Simulation summary

Compound & Space group & System & Method & Result & expt. \\
\hline
zinc-blende aluminium arsenide & - & ε_[111] = -0.75%, uniaxial & PBEsol & lattice parameter a 5.673 Å; mass density 3.707 g/cm^3; nearest-neighbor distance averaged over all atoms 2.451 Å; minimum distance from As to its nearest neighbors 2.451 Å; longest As bond length in the first coordination shell 2.458 Å; mean ε$_{trans}$ 0.162 % & unstrained AlAs (cubic, F-43m): density = 3.76 g/cm³ (300 K); unstrained AlAs (zincblende, F-43m): a = 5.661 Å (298 K) \\
ordered PbSe$_{0.25}$S$_{0.25}$Te$_{0.5}$ & P4/mmm, #123 & - & r2SCAN & lattice parameter a 6.330 Å; lattice parameter c 6.334 Å; mass density 7.820 g/cm^3; nearest-neighbor distance averaged over all atoms 3.165 Å & - \\
TaNbWC$_{3}$ & Imm2, #44 & - & PBEsol & lattice parameter a 3.114 Å; cell parameter along the b axis 4.409 Å; lattice parameter c 9.371 Å; mass density 12.74 g/cm^3; nearest-neighbor distance averaged over all atoms 2.195 Å & - \\
elemental manganese (Mn) & P4$_{1}$32, #213 & - & PBEsol & lattice parameter a 5.961 Å; mass density 8.615 g/cm^3; nearest-neighbor distance averaged over all atoms 2.335 Å & a = 6.289 Å (β, X-ray diffraction); Mn (complex cubic, I-43m): density = 7300 kg/m³, or 7.3 g/cm³ (293 K) \\
NiAl$_{2}$ & P-3m1, #164 & - & PBEsol & lattice parameter a 2.783 Å; lattice parameter c 6.055 Å; mass density 4.606 g/cm^3; nearest-neighbor distance averaged over all atoms 2.457 Å & - \\
PbB$_{2}$GeO$_{6}$ & R-3, #148 & (0001) in-plane biaxial strain of -3% & PBEsol & lattice parameter a 4.662 Å; lattice parameter c 17.23 Å; mass density 6.105 g/cm^3; nearest-neighbor distance averaged over all atoms 1.539 Å; minimum distance from B to its nearest neighbors 1.373 Å; longest B bond length in the first coordination shell 1.373 Å & - \\
ordered In$_{0.2}$Ga$_{0.8}$N & R3m, #160 & - & PBE & lattice parameter a 3.284 Å; lattice parameter c 40.47 Å; mass density 6.111 g/cm^3; nearest-neighbor distance averaged over all atoms 1.978 Å; minimum distance from Ga to its nearest neighbors 1.939 Å; longest Ga bond length in the first coordination shell 2.002 Å & - \\
VSnS4 & Cmmm & at 3 GPa & PBEsol & lattice parameter a 7.929 Å; cell parameter along the b axis 7.968 Å; lattice parameter c 3.710 Å; mass density 4.222 g/cm^3; nearest-neighbor distance averaged over all atoms 2.350 Å; ⟨d⟩ from the V site to its 6 NNs 2.328 Å & - \\